DFT results

1. amorphous SiO₂ with a surface OH density of 4.1 nm⁻², band of the Si-O stretch of OH bonded to Si (mixed with the motion of the slab's own bonds; the lower in wavenumber of 2 such; 4 modes per cell) at the reacting site before the step O-H* + O-Ru(C5H5)* → (O)2Ru* + CpH (earlier: RuCp2 binds at O-H and loses Cp as CpH), cell covering 1.5 square nanometres: PBEsol (remark: one small patch, and a learned potential made the glass) mean length of the bonds involved in the stretch 1.633 angstrom